compound	system	theory	remark	Voronoi spin population of the atom [electrons]
Si	(Zn_Si + B_Si) complex, charge 0, spin 1/2, about Cs symmetry, nucleus: Si with 3 Si at 2.33 to 2.36 Å and 1 Zn at 2.34 Å, 4.02 Å from the atom with the most spin	PBEsol on HSE06 geometries	the ground state is unsure; probably depends on the cell's size	0.008